an O vacancy near the interface of orthorhombic Hf0.5Zr0.5O2(100) on amorphous SiO2, 0.4 Å into the orthorhombic Hf0.5Zr0.5O2 from interface 2, at a site bonded to 1 Hf + 1 Zr by HSE06 (remark: one site in one model; this method missed its lab check) => A<sub>iso</sub>(91Zr) of the atom with the highest spin population, q = +1 -197.1 MHz
V_O near the a-ZrO<sub>2</sub>/a-Al<sub>2</sub>O<sub>3</sub> interface, at a depth of 4.1 Å in amorphous ZrO<sub>2</sub> from interface 2, 3-fold coordinated by Zr by HSE06 (remark: one site in one model; this method missed its lab check) => A<sub>iso</sub>(91Zr) of the atom with the highest spin population, q = +1 23.6 MHz